Task: estimate the HSE06 on r²SCAN geometries result for the P63mc phase of ZnO incorporating 2.6×10²¹ Ti atoms per cm³ in place of 6.25% of its Zn atoms (periodic array of neutral dopants, at the undoped r2SCAN lattice, site symmetry m, no spin-orbit coupling) (remark: not checked against measurements; another form is close in energy, and other methods may prefer it).
Answer: energy of the lowest majority-spin VBM-derived level relative to the undoped VBM -0.620 eV, spectral weight of the lowest component of the split valence band maximum in the majority-spin channel 8 %, energy of the second-lowest majority-spin VBM-derived level relative to the undoped VBM -0.045 eV and spectral weight of the next-to-lowest majority-spin level formed by the splitting of the top of the valence band 74 %

Task: estimate the TASK on r²SCAN geometries result for 4H-SiC (P63mc) with Mg on 2.78% of the Si sites (1.3×10²¹ cm⁻³) (periodic array of neutral dopants, site beside 4 C (quasi-cubic), at the undoped r2SCAN lattice, site symmetry 3m, no spin-orbit coupling) (remark: not checked against measurements; another form is close in energy, and other methods may prefer it; the valence band edge is ill-defined).
Answer: ΔE$_{VBM}$ (doped − undoped, lowest sublevel, minority spin) -0.121 eV, spectral weight of the lowest-energy component of the split valence band maximum in the minority-spin channel 72 %, ΔE on doping, 2nd-lowest split VBM level (minority spin) 0.725 eV and spectral weight of the second-lowest-energy component of the split valence band maximum in the minority-spin channel 25 %